Computed values

Crystal & Space group & Case & Functional & Remark & EA [eV] & expt. \\
\hline
trigonal WSSe & P-3m1 & nanosheet, 2L & PBE+D3(BJ) & - & 3.40 & - \\
(010)-oriented monoclinic ordered Hf$_{0.5}$Zr$_{0.5}$O$_2$ surface & Pc & 15.9 Å thick film & PBE & - & 3.46 & - \\
monoclinic BiS$_2$ (bismuth disulfide) & C2/m & (001) facet, 22.0 Å thick film & LDA & - & 4.04 & - \\
orthorhombic palladium disulfide & Pbca & nanosheet, 3L & LDA & - & 4.89 & - \\
Ga5NP3As & Imm2 & (100) surface, 7.5 Å film & r²SCAN0 & - & 3.75 & - \\
Ga2AlP3 & I-4m2 & (100) surface, 3.9 Å film & PBEsol & - & 3.80 & - \\
(110)-oriented rock-salt zinc(II) oxide surface & - & 6.0 Å thick film & PBEsol+D3(BJ) & - & 5.28 & ZnO (wurtzite, P63mc): electron affinity = 4.57 eV (298 K) \\
(11-20)-oriented rhombohedral PbCdSTe surface & R3m & 8.5 Å thick film & PBE & - & 3.47 & - \\
CuPt-ordered In2AsSb & R3m & (11-20) surface, 8.9 Å film & r2SCAN & - & 3.90 & - \\
(001)-oriented rock-salt lead(II) telluride surface & Fm-3m & 6.4 Å thick film & WC & doubtful: the k-points may have missed a band edge, or a crossing of bands & 3.37 & PbTe (Fm-3m): electron affinity = 4.6 eV \\
BaS (barium sulphide) & - & thin film exposing the (110) face, ca. 11 Å thick & PW91 & - & 2.00 & - \\
(11-20)-oriented rhombohedral In$_3$Al$_2$P$_3$As$_2$ surface & R3m & 6.2 Å thick film & WC & - & 4.64 & - \\
TiBi2AlO6 & R-3 & (11-20) surface, 5.5 Å film & PBEsol & - & 3.50 & - \\
(11-20)-oriented trigonal ordered Mg$_{0.5}$Hg$_{0.5}$O surface & P3m1 & 5.1 Å thick film & PBEsol & - & 4.23 & - \\
monoclinic Ga$_3$Te$_2$Se & Cm & nanosheet, 2L & HSE06@PBE & - & 3.47 & - \\
(001)-oriented monoclinic ordered Ge$_{0.8}$Si$_{0.2}$ surface & C2/m & hydrogen-terminated film, 11.0 Å thick & PBE & - & 3.58 & - \\
rutile SnO2 & P42/mnm & (100) surface, 11.9 Å film & PBEsol & - & 6.61 & SnO2 (P42/mnm): electron affinity = 4.8 eV \\
(111)-oriented alpha-tin surface & Fd-3m & hydrogen-terminated film, 7.5 Å thick & PBE & - & 4.11 & - \\
(100)-oriented monoclinic InScO$_3$ surface & C2/m & 17.2 Å thick film & PBEsol & - & 4.12 & - \\
monoclinic SnPtS$_2$Se$_2$ & Pm & nanosheet, 2L & PBE+D3(BJ) & doubtful & 5.11 & - \\
(010)-oriented orthorhombic ordered Sn$_{0.5}$Si$_{0.5}$O$_2$ surface & Cmmm & 6.5 Å thick film & r²SCAN+rVV10 & - & 5.90 & - \\
Al$_2$O$_3$ (aluminum oxide) & - & thin film exposing the (0001) face, ca. 9 Å thick & PBEsol & - & 1.79 & - \\
r-BN & R3m & sheet, 4 layers & r2SCAN & doubtful & 1.43 & BN (cubic, F-43m): electron affinity = -0.3 eV \\
(110)-oriented orthorhombic ZrSnSe$_4$ surface & Imma & 5.4 Å thick film & MS2 & - & 4.84 & - \\
BiSbSeTe2 & C2/m & sheet, 2 layers & PBE+D3 & - & 4.33 & - \\
(11-20)-oriented trigonal GaAl$_2$PAs$_2$ surface & P3m1 & 7.9 Å thick film & PBE0@PBE & - & 3.67 & - \\
GaAlNP & R3m & (11-20) surface, 7.1 Å film & LDA & - & 4.49 & - \\
Sb$_2$Te$_3$ (antimony(III) telluride) & - & neutral Te vacancy defect (VTe) (3-fold site) in a sheet, 35 atoms per supercell & PBE & - & 4.29 & - \\
Ge3SSeTe & Cm & (010) surface, 8.0 Å film & LAK & - & 3.92 & - \\
rhombohedral Ca$_2$NCl (calcium nitride chloride) & R-3m & (11-20) facet, 5.4 Å thick film & PBEsol & - & 2.13 & - \\
tetradymite-type Bi$_2$Te$_2$Se & - & nanosheet, 3L & PBE+D3 & - & 4.62 & - \\
monoclinic InGaSeTe & Cm & nanosheet, 2L & LDA & - & 4.63 & - \\